ZnCd2Mg2Te5 [Imm2]; DFT-PBEsol; directionally averaged hole effective mass (harmonic mean) 0.286 m_e; isotropic shear modulus μ (Hill approximation) 14.15 GPa; E_VRH 38.03 GPa; ν_VRH 0.344; speed of sound (longitudinal, polycrystalline) 3.452 km s⁻¹
OsTlOCl4 [C2/m], +3% biaxial strain in the (100) plane, other dimensions held; SCAN+rVV10; DOS within ~0.2 eV of EF 0.536 states/eV per atom
VAl2AsO8 [F-43m]; DD-RSH-CAM; theoretical band gap 6.7 eV
AlCuTa2 [I4/mmm]; DFT-PBEsol; lowest zone-center optical phonon frequency (negative if imaginary) 110.4 cm^-1
Mo5Sc [C2/m], +1.5% biaxial strain in the (001) plane; DFT-HSE06; DOS within ~0.2 eV of EF 0.559 states/eV per atom; E_strained − E_unstrained 9.211 meV per atom; average in-plane normal stress (+ tensile, − compressive) 5.866 GPa
tetragonal NbYO4 [I41/a]; r2SCAN+D3(BJ); lowest zone-center optical phonon frequency (negative if imaginary) 109.8 cm^-1; mean electronic dielectric constant ε∞ 4.445; directionally averaged long-wavelength refractive index 2.108; birefringence n∥ − n⊥ relative to the optic axis -0.063
Ag2CdI4 [I-42m], +2.4% biaxial strain in the (100) plane, other dimensions held; vdW-DF-cx (remark: without LO-TO splitting); ω_max(Γ) 148 cm^-1
CuInGe [F-43m]; PET-OMAD-S (machine-learned potential); lowest zone-center optical phonon frequency (negative if imaginary) 48.96 cm^-1
ZrHfGe2 [R-3m]; TPSS; theoretical band gap 0.0 eV
AlAgSiSe4 [I-4]; DFT (LDA); atomic volume 24 Å3/atom
Cu3In [P63/mmc]; DFT-r2SCAN; DOS within ~0.2 eV of EF 0.296 states/eV per atom
Zn4SSe3 [Cm], -1.5% biaxial strain in the (001) plane, other dimensions held; DFT-r2SCAN; lowest zone-center optical phonon frequency (negative if imaginary) 54.99 cm^-1; mean electronic dielectric constant ε∞ 6.143; directionally averaged long-wavelength refractive index 2.478
Mo3Nb2W [Amm2]; DFT-PBEsol; B0 254 GPa
Ni2AgSn [P63/mmc]; PET-OMat-S (machine-learned potential); lowest zone-center optical phonon frequency (negative if imaginary) 68.32 cm^-1
Cr4Ru [I4/m]; DFT-r2SCAN; theoretical band gap 0.0 eV
KScTe2 [P-3m1]; HLE17 (remark: doubtful); me* 1.10 m_e